compound; symmetry; theory; E_form [eV/atom]
Bi3InS6; R3m; r2SCAN; -0.48